Simulation summary

Task: estimate the PBEsol on r2SCAN geometries result for Hf_Ti in a-Ti₄₂C₁₇N₄₁ (mean across local environments, one per site) (remark: not checked against measurements; a learned potential made the glass; sites were chosen for an easy hop of the host's atom).
Answer: activation barrier for a jump into an adjacent vacant Ti site 1.09 eV

Q: What does PBEsol on r2SCAN geometries give for Na on Ti's site in amorphous Ti42Si8N50 (mean over sites) (remark: not checked against measurements; a learned potential made the glass; other atoms move most in some hops; some hops don't start from their lowest state; sites were chosen for an easy hop of the host's atom)?
A: The activation barrier for a jump into an adjacent vacant Ti site is 0.26 eV.

Q: What does RPBE on r2SCAN geometries give for Si on Ti's site in amorphous Ti42Si8N50 (mean over sites) (remark: not checked against measurements; a learned potential made the glass; sites were chosen for an easy hop of the host's atom)?
A: The activation barrier for a jump into an adjacent vacant Ti site is 1.08 eV.

Task: estimate the PBEsol on r2SCAN geometries result for Sn on Ti's site in amorphous Ti42Si8N50 (mean over sites) (remark: not checked against measurements; a learned potential made the glass; sites were chosen for an easy hop of the host's atom).
Answer: activation barrier for a jump into an adjacent vacant Ti site 0.48 eV

Q: What does DFT (r2SCAN) give for Ag_Ti in a-TiSi (mean across local environments, one per site) (remark: not checked against measurements; a learned potential made the glass; only 2 sites gave a value; sites were chosen for an easy hop of the host's atom)?
A: The activation barrier for a jump into an adjacent vacant Ti site is 0.18 eV.

Q: What does PBEsol on r2SCAN geometries give for Au_Ti in a-Ti₄₂Si₈N₅₀ (mean across local environments, one per site) (remark: not checked against measurements; a learned potential made the glass; some hops don't start from their lowest state; sites were chosen for an easy hop of the host's atom)?
A: The activation barrier for a jump into an adjacent vacant Ti site is 0.49 eV.

Q: What does DFT (r2SCAN) give for Pt_Ti in a-Ti₄₂C₁₇N₄₁ (mean across local environments, one per site) (remark: not checked against measurements; a learned potential made the glass; some hops don't start from their lowest state; sites were chosen for an easy hop of the host's atom)?
A: The activation barrier for a jump into an adjacent vacant Ti site is 0.88 eV.

Q: What does PBEsol on r2SCAN geometries give for Al_Ti in a-Ti₃₅Al₁₅N₅₀ (mean across local environments, one per site) (remark: not checked against measurements; a learned potential made the glass; some hops end in hardly any well; sites were chosen for an easy hop of the host's atom)?
A: The activation barrier for a jump into an adjacent vacant Ti site is 0.40 eV and the vacancy-hop activation energy relative to Ti self-diffusion (migration barrier difference minus binding energy) is -0.35 eV.